First-principles data

AlN in the flat-layer P6_3/mmc-type hexagonal structure (planarity imposed), 33.3% of cation sites occupied by Er (unstressed, disorder represented by a single Al32Er16N48 quasirandom cell) was studied in GGA-PBEsol (remark: not checked against measurements), where its lattice constant a equals 3.517 Å and its lattice constant c equals 4.495 Å.
B replacing O (B_O) in bixbyite Y2O3 was studied in DD-RSH-CAM (remark: an unsure finite-size correction), where its zero phonon line (hole capture at charge +4) equals 3.56 eV, its relaxation energy (hole capture at charge +4) equals 1.27 eV, its mean phonon energy (hole capture at charge +4) equals 53 meV, its lower bound on the Huang Rhys factor (hole capture at charge +4) equals 24.0, its classical barrier to nonradiative capture (hole capture at charge +4) equals 1.03 eV and its emission peak if radiative (hole capture at charge +4) equals 2.29 eV.
Within PBEsol (partly with r2SCAN force constants) + T-matrix and Boltzmann transport, Zr replacing C (Zr_C) in β-SiC (neutral charge state, relaxed off-site Zr, interstitial-vacancy-like configuration) (remark: the same calculation in r2SCAN missed its lab check; may not be converged in the phonon mesh; from a small supercell, whose images affect the defect strongly) is found to have a threshold defect concentration (lowering the lattice thermal conductivity at 300 K by 10%) of 1.5e+18 cm⁻³ and a threshold defect concentration (lowering the lattice thermal conductivity at 300 K by 50%) of 2.4e+19 cm⁻³.
Within rev-vdW-DF2, atomic Br adsorbed on Si-terminated C49-TiSi2(021) (axes a < c < b) is found to have a shortest bond from adsorbate Br to surface Si of 2.34 Å and a shortest bond from adsorbate Br to surface Ti of 2.73 Å.
Within PBE0-D3(BJ)//ωB97X-D3(BJ), gaseous Ge(GeH3)Cl3 (name: trichloro(germyl)germane) (remark: not checked against measurements) is found to have an adiabatic ionization energy of 9.68 eV, a vertical electron affinity of 0.37 eV, an adiabatic electron affinity of 1.51 eV and an anion vertical detachment energy of 3.26 eV.
Within rev-vdW-DF2, the band of the Hf-O stretch of O bonded to Hf and three In (mixed with the skeletal bend at In bonded to six O; one mode per cell) at the reacting site after the step O-H* + HfCl4 → O-HfCl3* + HCl on bixbyite In2O3(111) hydroxylated to 3.4 bridging OH groups per nm² (1.8 nm² per periodic cell) (remark: not checked against measurements; noisy force constants; the product may have lower forms) is found to have an infrared intensity (per cell, field normal to the surface) of 110 km/mol.
Within optB88-vdW//rev-vdW-DF2, the reaction Al(CH3CH(CH2)CH3)(hfac)* → Al(hfac)* + CH3CH(CH2)CH3* on Al-terminated θ-CuAl2(001) (hfac: hexafluoroacetylacetonate) (remark: the same calculation in rev-vdW-DF2 missed its lab check) is found to have an activation barrier from the adsorbed reactant of 1.24 eV.
Within PBEsol at r2SCAN's lattice, a Ge vacancy defect next to Si replacing Ge (Vac_Ge–Si_Ge) in argutite (GeO2) (q = -4, point group C1, approximately Cs) is found to have a bond length Si-O (the shortest at the defect) of 1.664 Å.
Within PBE0-D3(BJ)//ωB97X-D3(BJ), H-atom loss on electron ionization of gaseous C2F5CH2OH (products: CF3CF2CHOH⁺ + H + 2 e⁻) (parent molecule: 2,2,3,3,3-pentafluoro-1-propanol) is found to have a thermochemical threshold energy at 0 K of 12.08 eV.
Within r2SCAN+rVV10, a lone Cu adatom on Cu(100) precovered with 0.25 ML of N (remark: the added element's arrangement is assumed) is found to have a distance to the nearest Cu atom (at the easiest hop's saddle) of 2.29 Å, a height above the clean surface's outermost atom (at the easiest hop's saddle) of 1.39 Å, a Bader charge (at the easiest hop's saddle) of 0.18 e and a magnitude of its Hirshfeld spin moment (at the easiest hop's saddle) of 0.00 μB.
Within HSE06 on r2SCAN geometries, an O atom (bonded to 3 Ga at 1.89 to 1.94 Å) in amorphous Ga2O3 (defect-free, quenched sample 1) (remark: such values missed their lab check; a learned potential made the glass) is found to have a quadrupole coupling C_Q of ¹⁷O of 5.77 MHz.
Cr on Zr's site in free-standing monolayer 1T-ZrSe2 was studied in rev-vdW-DF2 (remark: a shallow level, mostly set by the cell's size; depends on the cell's size; such values missed their lab check), where its transition level above valence band (0/-1) equals 0.16 eV, its transition level below conduction band (0/-1) equals 0.30 eV and its transition level relative to the vacuum level (0/-1) equals -5.61 eV.
one Re atom on free-standing graphene with a divacancy whose 4 rim atoms are each terminated by one H was studied in rev-vdW-DF2 on r2SCAN+rVV10 geometries (remark: not checked against measurements; the highest hop lies on one face, not in the crossing; assumes that the spin changes freely; leaving the opening costs more; a lower state that displaces an atom of the sheet isn't counted), where its barrier to pass through the sheet from its deepest site equals 2.75 eV.
Within HSE06 on r2SCAN geometries, an In atom (bonded to 5 O; to 6 O without the defect; 2.39 Å from the defect) at an O vacancy holding two H (charge +2; as one H on metal and a hydroxyl; the missing O was bonded to 1 In and 2 Ga; nearest metals Ga at 1.8 Å, Ga at 1.9 Å, In at 2.4 Å, Ga at 3.4 Å and In at 3.8 Å) in non-crystalline In-Ga oxide of metal composition In:Ga = 1:1 (remark: such values missed their lab check, which had only other elements; a learned potential made the glass) is found to have a quadrupole coupling C_Q of ¹¹⁵In of 307 MHz.
the Si–O bond-breaking reaction of H3PO4 with the zirconium silicate cluster Si(OH)3-OZr(OH)3 in water (extra explicit waters: 3, etchant: 1 M, mechanism: associative) was studied in ωB97M-V/C-PCM//B3LYP-D4 (remark: this method missed its lab check; includes the metal's uptake of water; the metal may hold too few waters; forms with a further bridge, which can be much lower, were left out), where its Gibbs energy of the reactant complex relative to the separated reactants (25 °C) equals -79.2 kJ/mol, its Gibbs energy of the first transition state relative to the separated reactants (Si-O forms, 25 °C) equals -21.9 kJ/mol, its Gibbs energy of the intermediate relative to the separated reactants (adduct, 25 °C) equals -24.9 kJ/mol, its Gibbs energy of the second transition state relative to the separated reactants (Si-O breaks, 25 °C) equals -9.9 kJ/mol and its Gibbs energy of the product complex relative to the separated reactants (25 °C) equals -34.0 kJ/mol.
A Ru atom (in C9H9O3Ru; bonded to 7 C) of the adsorbed product of the step Ru(dmbd)(CO)3 → C9H9O3Ru* + H* (Ru(dmbd)(CO)3 dissociates at a C-H bond of one of the diene's methyls; dmbd = 2,3-dimethylbutadiene) on bare Ru(0001) (coverage 0.99 per nm²) was studied in r2SCAN ΔSCF on r2SCAN+rVV10 geometries (remark: its lab check passed, but had no case like this; the product may have lower forms; a charge-transfer final state, so the main line may lie higher; less sure for a transition metal in a compound), where its core-level Ru 3d5/2 binding energy (from the Fermi level, calibrated to one measured line) equals 281.27 eV, its core-level Ru 3d5/2 binding-energy shift (relative to the substrate's own line) equals 1.28 eV and its final-state (screening) part of the Ru 3d5/2 shift (relative to the substrate's own line) equals 0.68 eV.